Computed values

1. Cu2O(100) with 5.6 bridging OH per nm² (a model of copper's native oxide) versus amorphous SiO2 with 4.1 OH per nm², initial uptake of MoCl5 after the inhibitor butanethiol (100 Pa; a layer with a one-molecule gap in each cell wherever it stays), precursor at 10 Pa: transition-state theory on rev-vdW-DF2//r²SCAN+rVV10 (no better than guessing on published processes) (remark: this method missed its lab check on sticking probabilities; first steps on ideal surfaces, not a film's selectivity; one patch of a glass that a learned potential made; the slab has a lower form; this approach missed its lab check on selectivity; uptake on SiO2 may be too low; uptake on oxidised Cu may be too low) log₁₀ of the uptake selectivity ratio, oxidized Cu over SiO2, at 250 °C -4.0, log₁₀ of the uptake selectivity ratio, oxidized Cu over SiO2, at 400 °C -3.2, log₁₀ of the uptake selectivity ratio, oxidized Cu over SiO2, at 550 °C -2.7